Simulation summary

monoclinic barium silver scandium selenide (BaAgScSe3) in No. 11, interstitial H atom by HSE06 → (+1/-1) transition level above the valence band 0.95 eV, (+1/-1) transition level below the conduction band 0.47 eV
tetragonal Sr3Te2S in No. 139, I replacing Te by HSE06 (remark: further charges may be stable) → (+1/0) donor level above the valence band 2.48 eV, donor ionization energy (+1/0) 0.03 eV
tetragonal strontium gallium tantalum oxide (Sr2GaTaO6) in No. 87, Ta-on-Ga antisite defect by DD-RSH-CAM → (+2/+1) double donor level above the valence band 5.34 eV, (+2/+1) double donor level below the conduction band 1.64 eV, (+1/0) donor level above the valence band 5.68 eV, donor ionization energy (+1/0) 1.29 eV, acceptor ionization energy (0/-1) 5.90 eV, (0/-1) acceptor level below the conduction band 1.08 eV
monoclinic Ag2B2SeS3 in No. 5, Be replacing B by HSE06 → acceptor ionization energy (0/-1) 0.18 eV, (0/-1) acceptor level below the conduction band 2.56 eV
rhombohedral magnesium vanadium oxide (Mg3V2O8) in No. 166, Mo replacing vanadium by HSE06 → (+1/0) donor level above the valence band 3.85 eV, donor ionization energy (+1/0) 1.12 eV
Cd2P6O17 in P21/c, C on O's site, site 2a at 0 0 0 by HSE06 (remark: By its imaginary polar vibration the perfect crystal would distort at 0 K, and these numbers are for the undistorted form) → (-1/-2) double acceptor level above the valence band 4.94 eV, (-1/-2) double acceptor level below the conduction band 1.51 eV
monoclinic C2H5NaO6P2Zn in No. 14, N replacing O, site 4e at 0.38 0.54 0.08 by r²SCAN+rVV10 with HSE06 band edges → (+1/0) donor level above the valence band 0.45 eV, donor ionization energy (+1/0) 6.13 eV, acceptor ionization energy (0/-1) 3.20 eV, (0/-1) acceptor level below the conduction band 3.38 eV
CdZn3Se4 in Amm2, Cd vacancy by HSE06 → (-1/-2) double acceptor level above the valence band 0.80 eV, (-1/-2) double acceptor level below the conduction band 1.23 eV
stannite Cu2CdGeSe4, Al replacing Ge by HSE06 → acceptor ionization energy (0/-1) 0.05 eV, (0/-1) acceptor level below the conduction band 0.80 eV
monoclinic CdPtGeO5 in No. 15, Pt-on-Cd antisite defect by r²SCAN with HSE06 band edges (remark: further charges may be stable) → acceptor ionization energy (0/-1) 1.83 eV, (0/-1) acceptor level below the conduction band 0.54 eV
rhombohedral TeO3 in No. 167, Te self-interstitial by HSE06 → (+6/+4) transition level above the valence band 0.36 eV, (+6/+4) transition level below the conduction band 2.57 eV, (+4/+2) transition level above the valence band 1.96 eV, (+4/+2) transition level below the conduction band 0.97 eV
AgZnAsO4 in I-4, N on O's site by DD-RSH-CAM → (+1/0) donor level above the valence band 0.88 eV, donor ionization energy (+1/0) 3.96 eV, acceptor ionization energy (0/-1) 2.74 eV, (0/-1) acceptor level below the conduction band 2.10 eV
monoclinic YMo2SbO9 in No. 15, O-site vacancy, site 8f at 0.08 0.01 0.9 by DD-RSH-CAM → (+2/+1) double donor level above the valence band 2.87 eV, (+2/+1) double donor level below the conduction band 2.59 eV, (+1/0) donor level above the valence band 4.40 eV, donor ionization energy (+1/0) 1.05 eV, acceptor ionization energy (0/-1) 4.56 eV, (0/-1) acceptor level below the conduction band 0.90 eV
collinsite (Ca2Mg(PO4)2·2H2O), Mg-site vacancy by HSE06 → (+2/+1) double donor level above the valence band 0.38 eV, (+2/+1) double donor level below the conduction band 7.09 eV, (+1/0) donor level above the valence band 1.18 eV, donor ionization energy (+1/0) 6.30 eV, (0/-2) transition level above the valence band 1.78 eV, (0/-2) transition level below the conduction band 5.69 eV
rhombohedral cesium thulium sulfide (CsTmS2) in No. 166, Cl replacing S by r²SCAN+rVV10 with HSE06 band edges (remark: 4f levels left out) → (+1/0) donor level above the valence band 2.95 eV, donor ionization energy (+1/0) 0.05 eV
cubic ordered CdTe0.75Se0.25 in No. 215, Se-site vacancy by r²SCAN+rVV10 with HSE06 band edges (remark: further charges may be stable) → (+2/0) transition level above the valence band 0.88 eV, (+2/0) transition level below the conduction band 0.56 eV
tetragonal BeAl2SiN4 in No. 121, Ti replacing Al by HSE06 (remark: further charges may be stable) → (+1/0) donor level above the valence band 3.66 eV, donor ionization energy (+1/0) 1.02 eV
Ba3Al3As5 in R-3c, interstitial Al by DD-RSH-CAM → (+3/+2) triple donor level above the valence band 0.62 eV, (+3/+2) triple donor level below the conduction band 1.47 eV, (+2/+1) double donor level above the valence band 0.65 eV, (+2/+1) double donor level below the conduction band 1.45 eV, (+1/0) donor level above the valence band 1.50 eV, donor ionization energy (+1/0) 0.59 eV
chalcopyrite BeSnAs2 in I-42d, Al on Be's site by r²SCAN with HSE06 band edges → (+1/0) donor level above the valence band 1.31 eV, donor ionization energy (+1/0) 0.03 eV
wurtzite AlN in P63mc, C on N's site next to Ca on Al's site by PBE0 → acceptor ionization energy (0/-1) 1.74 eV, (-1/-2) double acceptor level above the valence band 3.66 eV
tetragonal strontium bismuth oxide (Sr4Bi2O) in No. 139, O-site vacancy by r²SCAN+rVV10 with HSE06 band edges (remark: further charges may be stable; By its imaginary polar vibration the perfect crystal would distort at 0 K, and these numbers are for the undistorted form) → (+1/0) donor level above the valence band 1.12 eV, donor ionization energy (+1/0) 0.30 eV
tetragonal magnesium mercury zinc sulfide (Mg2HgZnS4) in No. 121, Al replacing Mg by HSE06 (remark: further charges may be stable) → (+1/0) donor level above the valence band 2.75 eV, donor ionization energy (+1/0) 0.04 eV
AgZn3GaS5 in P1, Ga vacancy, site 1a at 0.01 0.19 0.6 by HSE06 (remark: further charges may be stable) → (+1/-1) transition level above the valence band 1.00 eV, (+1/-1) transition level below the conduction band 1.86 eV, (-1/-3) transition level above the valence band 1.85 eV, (-1/-3) transition level below the conduction band 1.00 eV
tetragonal BaCuSeF in No. 129, Pm replacing Cu by HSE06 (remark: 4f levels left out) → (+2/+1) double donor level above the valence band 1.52 eV, (+2/+1) double donor level below the conduction band 1.03 eV, (+1/0) donor level above the valence band 1.94 eV, donor ionization energy (+1/0) 0.61 eV, acceptor ionization energy (0/-1) 2.14 eV, (0/-1) acceptor level below the conduction band 0.40 eV